1. intermetallic Mg3Y3CuZn2 in P-62m: r2SCAN formation energy per atom -0.30 eV atom⁻¹
2. intermetallic Zr4TiZn in Cmmm: PBEsol incompressibility 101 GPa
3. Zn2Hg4Se3Te3 in P3m1, Cu atom occupying a Zn lattice site (CuZn) (next to 4 Se), substitution level 1/6: sX-LDA (remark: doubtful) net spin magnetisation per cell 0.000 μ_B, largest on-site spin moment 0.000 μ_B
4. intermetallic TaNi5 in P2/m: SevenNet-0 (machine-learned potential) cell volume per atom 11.7 A^3/atom
5. hexagonal MgB2(10-11) surface, 10.6 Å slab: PBEsol density of states within about 0.2 eV of the Fermi energy 0.268 states/eV per atom
6. Ir2Rh in Immm: HSE06 calculated band-gap energy 0.00 eV
7. cubic double perovskite TaHoBa2O6(1 1 0) surface, 11.9 Å slab: PBEsol (remark: doubtful: the gap is so narrow that the bands may be crossed or inverted) calculated band-gap energy 0.04 eV
8. YPt2Ge2 in Cmme: optB88-vdW density of states within about 0.4 eV of the Fermi energy 0.509 states/eV per atom
9. Ru4YAs6P6 in R-3: SevenNet-l3i5 (machine-learned potential) formation energy per atom -0.54 eV atom⁻¹
10. HfS2Cl2 in C2/m: rev-vdW-DF2 formation energy per atom -1.56 eV atom⁻¹
11. strontium niobium oxide (Sr3Nb2O8) in R-3m: HSE06 theoretical density 4.665 g/cc, average nearest-neighbor distance 1.978 Å, lattice parameter along the a axis 5.963 Å, c-axis lattice parameter 20.00 Å, mean nearest-neighbour (NN) distance of niobium for a coordination number of 4 1.836 Å
12. AgCuAl2Se4 in I-42m: HSE06 formation energy per atom -0.76 eV atom⁻¹